DFT results

Calculations on the reaction Ge-Se + HCl → Ge-Cl + H-Se of one molecule with one Ge-Se bond in amorphous-phase GeSe (at one Ge–Se bond (2.41 Å) chosen for its low-lying transition state, where the attacked Ge has 1 Se and 3 Ge neighbors and the leaving Se has 2 Ge neighbors and a bond angle of 113°) with r2SCAN+rVV10 (remark: this method missed its lab check on reaction energies; a learned potential made the glass; the attacked bond doesn't fully break) yield a reaction free energy (25 °C, 1 bar of each gas) of 0.52 eV, a reaction free energy (400 °C, 1 bar of each gas) of 1.03 eV and a reaction free energy (900 °C, 1 bar of each gas) of 1.68 eV.

With HSE06 on r2SCAN geometries, we obtain for an In atom (bonded to 5 O; 3.29 Å from the defect) at interstitial H (charge +1; as a hydroxyl; nearest metals Zn at 2.2 Å, Zn at 2.4 Å, Zn at 2.4 Å, Zn at 2.5 Å and Zn at 3.2 Å) in amorphous multicomponent oxide with In, Ga and Zn cations in a mole ratio of 2:1:3 (remark: such values missed their lab check, which had only other elements; a learned potential made the glass; includes a lasting rearrangement of the glass) a QCC C_Q for In-115 of -272 MHz.